First-principles data

| Crystal | Symmetry | System | Theory | Remark | Result |
|---|---|---|---|---|---|
| Rh4MnHf5 | P4/mmm | (101) face, 9.4 Å thick | r2SCAN+rVV10 | doubtful: it includes the strain energy of another functional's geometry | surface energy 2.85 J/m2 |
| AlB3As4 | R3m | (11-20) face, 5.2 Å thick | SG4 | - | work function 5.20 eV |